## L12 Pd3Fe (Pm-3m), (111) surface, 11.0 Å film
r²SCAN results
remark: doubtful: it includes the strain energy of another functional's geometry
surface energy: 1.6 J/m²

## Zn2Hg2BeTe5(11-20) surface (R3m), 4.4 Å thick film
GGA-PBE results
surface energy: 0.1 J/m²

## tetragonal MgH2(001) surface, 18.0 Å thick film
GGA-PBEsol results
surface energy: 0.8 J/m²

## CdO (F-43m), (110) surface, 5.5 Å film
r2SCAN+D4 results
remark: doubtful: it includes the strain energy of another functional's geometry
surface energy: 1.0 J/m²
measured: CdO (Fm-3m): mean surface energy 0.5 J/m² (rough surface enthalpy from heat of dissolution of powder, heat of solution calorimetry)

## Cd3ZnSSe3 (Cm), (010) surface, 8.3 Å film
GGA-PBEsol results
surface energy: 0.3 J/m²

## SnCdSeTe (R3m), (11-20) surface, 8.5 Å film
r²SCAN results
remark: doubtful: it includes the strain energy of another functional's geometry
surface energy: 0.2 J/m²

## VWO4(100) surface (Cmmm), 6.6 Å thick film
GGA-PBE results
surface energy: 0.7 J/m²

## GaInNAs(11-20) surface (R3m), 5.4 Å thick film
PET-MAD-S 1.6 (machine-learned potential) results
surface energy: 0.2 J/m²

## GaAlSb2 (R3m), (11-20) surface, 8.7 Å film
GGA-PBEsol results
surface energy: 0.6 J/m²

## AlGaInSb3(010) surface (Imm2), 8.9 Å thick film
GGA-PBEsol results
surface energy: 0.5 J/m²

## α-quartz GeO2(0001) surface, 5.7 Å thick film
MACE-MPA-0 (machine-learned potential) results
surface energy: 1.5 J/m²

## ScAgCdAl (F-43m), (110) surface, 9.4 Å film
GGA-PBEsol results
surface energy: 1.1 J/m²

## BaSiN2 (Cmce), (001) surface, 3.8 Å film
SevenNet-0 (machine-learned potential) results
surface energy: 0.9 J/m²

## CuPt-ordered Ga2PAs (R3m), (11-20) surface, 8.0 Å film
PET-MAD-S 1.6 (machine-learned potential) results
surface energy: 0.7 J/m²

## ZrHf5(11-20) surface (P-6m2), 7.9 Å thick film
PET-MAD-S 1.6 (machine-learned potential) results
surface energy: 2.1 J/m²

## Bi3Pd2Pt(11-20) surface (R-3c), 7.4 Å thick film
GGA-PBEsol results
surface energy: 0.8 J/m²